compound  symmetry  case  observed  method  remark  E_f [eV/atom]
Zr4PtZn  C2/m  -  -  LDA  -  -0.46
CdZn3SSe3  R3m  -  -  PBEsol  doubtful: it includes the strain energy of another functional's geometry  -0.66
NbReS2Se2  P3m1  -  -  PBEsol  doubtful: it includes the strain energy of another functional's geometry  -0.65
Co2ZrV2  I4/mmm  -  -  PET-OMat-S (machine-learned potential)  -  0.04
SrLaC12  P4/mmm  -  -  optB88-vdW  doubtful: it includes the strain energy of another functional's geometry  1.51
LaScSi2O7  C2  -  -  PBEsol  -  -3.20
InGaNAs  R3m  -  -  PBEsol  -  0.17
Nb2CN  Amm2  -  -  r2SCAN  doubtful: it includes the strain energy of another functional's geometry  -0.94
Al3P2As  P3m1  -  -  PBEsol  -  -0.52
InGaSb2  P3m1  -  -  MACE-MPA-0+D3(BJ) (machine-learned potential)  -  -0.07
RhCoAl4  P4/mmm  -  -  LDA  -  -0.58
TaCu  Pm-3m  initialized in the P4/mmm phase  -  r2SCAN  -  0.20
K2TiAs2  Ibam  -  -  PET-OMAD-S (machine-learned potential)  -  -0.62
Ti2MoCo  P4/mmm  -  -  MACE-MPA-0 (machine-learned potential)  -  -0.26
GeSi7C8  Pm  -  -  TPSS  doubtful: it includes the strain energy of another functional's geometry  -0.28
InVO2S2  Cmmm  -  -  PBE  -  -1.12
ZnTe  Cmcm  -  ZnTe (zincblende, F-43m): formation enthalpy -120.5 kJ/mol (298 K)  PBEsol  -  -0.14
In2GaSbAs2  P3m1  -  -  LDA  doubtful: it includes the strain energy of another functional's geometry  -0.13
K5NaSe3  P-62m  -  -  r²SCAN+D3(BJ)  doubtful: it includes the strain energy of another functional's geometry  -1.13
PbGa4  P4/nbm  -  -  MACE-MPA-0 (machine-learned potential)  -  0.05
HfVMoSi6  P2  -  -  MS2  doubtful: it includes the strain energy of another functional's geometry  -0.32
BaHg2P2  P-3m1  -  -  LDA  -  -0.47
ZnFe2Al2O7  C2/c  -  -  PBE+U  -  -2.38
Ge2BiSbSe5  R3m  -  -  rev-vdW-DF2  -  -0.26
Ga2AlB3N6  P3m1  -  -  LDA  -  -0.54
Cd2AsBr  R3m  -  -  SevenNet-l3i5+D3(BJ) (machine-learned potential)  -  -0.34
MoWS3Se  Pm  -  -  r²SCAN+rVV10  doubtful: it includes the strain energy of another functional's geometry  -0.95
RuIr  Cmmm  -  -  revPBE  doubtful: it includes the strain energy of another functional's geometry  0.44
BaTiO3  Amm2  -  BaTiO3 (P4mm): formation enthalpy -1653 kJ/mol (298 K)  PBEsol  -  -3.22
Ba2SrHf3O9  Cmmm  -  -  vdW-DF-cx  doubtful: it includes the strain energy of another functional's geometry  -3.65
AlB2N2P  P3m1  -  -  MS2  doubtful: it includes the strain energy of another functional's geometry  -0.64
Ti8Si5Ge3  Pm  -  -  MACE-MPA-0 (machine-learned potential)  -  -0.51